TiSiC2 (P3m1) by GGA-PBE → harmonic mean of the directional hole effective masses 0.402 m_0
In2B3N5 (Fmm2), at 1.5 GPa by SCAN (remark: doubtful) → harmonic mean of the directional hole effective masses 1.054 m_0
MoSSe (P-6m2) by r²SCAN+rVV10 → harmonic mean of the directional hole effective masses 0.809 m_0
PbGeSi2O8 (P3) by GGA-PBE → harmonic mean of the directional hole effective masses 3.155 m_0
ordered Sn0.5Si0.5O2 (P2) by GGA-PBEsol → harmonic mean of the directional hole effective masses 5.413 m_0
WS3 (P-421m), pressure: 0.5 GPa by PBE+D3(BJ) → harmonic mean of the directional hole effective masses 0.842 m_0
ordered W0.5Mo0.5S2 (P-6m2) by PBE+D3(BJ) → harmonic mean of the directional hole effective masses 0.675 m_0
TeBr2 (P42/mnm) by LDA → harmonic mean of the directional hole effective masses 0.666 m_0
Sr2ZrSnO6 (P4/mmm) by PW91 (remark: doubtful) → harmonic mean of the directional hole effective masses 1.348 m_0
B2NP (Pmm2) by r²SCAN (remark: doubtful) → harmonic mean of the directional hole effective masses 0.447 m_0
ordered YSc2.5In0.5N4 (P4/mmm) by r²SCAN (remark: doubtful) → harmonic mean of the directional hole effective masses 0.387 m_0
ordered Si1.5Ge1.5N4 (C2) by AM05 (remark: doubtful) → harmonic mean of the directional hole effective masses 1.371 m_0
BaB2C6 (Amm2) by PW91 → harmonic mean of the directional hole effective masses 0.284 m_0
KTaO2S (P4mm) by GGA-PBEsol (remark: doubtful) → harmonic mean of the directional hole effective masses 1.361 m_0
ScSbSeTe2 (P21/m), (001) in-plane biaxial strain of -4.5% by PBE+D3(BJ) → harmonic mean of the directional hole effective masses 0.372 m_0, strain energy per atom 31.27 meV/atom, average in-plane stress (tensile positive) -4.060 GPa
ZrSn3S8, free-standing 2D crystal, under an in-plane biaxial strain of +2.4% by r²SCAN → harmonic mean of the directional hole effective masses 0.426 m_0, strain energy per atom 12.19 meV/atom, average in-plane stress σ2D (+ tensile, − compressive) 2.030 N/m
ZrSSe, sheet, +1% biaxial strain in its plane by r²SCAN → harmonic mean of the directional hole effective masses 0.227 m_0
HfGeO4 (I-4m2) by GGA-PBE (remark: doubtful) → harmonic mean of the directional hole effective masses 3.972 m_0
WO2Br2 (Pmma), +1% uniaxial deformation along [100], cell otherwise fixed by rev-vdW-DF2 → harmonic mean of the directional hole effective masses 1.173 m_0, strain energy per atom 1.663 meV/atom, σ (uniaxial, tension positive) 2.293 GPa
ZnSiN2 (R3m) by SCAN → harmonic mean of the directional hole effective masses 0.662 m_0
ordered Mg0.375Zn0.625O (Cm), uniaxially strained by -1.5% along [100] by mBJ → harmonic mean of the directional hole effective masses 1.287 m_0
ZrO2 (P42/nmc), +2.25% shear deformation between [110] and [001] by GGA-PBE (remark: doubtful) → harmonic mean of the directional hole effective masses 1.485 m_0
ordered Sc0.5In0.5N (Pmn21) by LDA → harmonic mean of the directional hole effective masses 1.112 m_0
ordered MgS0.8Se0.2 (R3m) by GGA-PBEsol → harmonic mean of the directional hole effective masses 0.688 m_0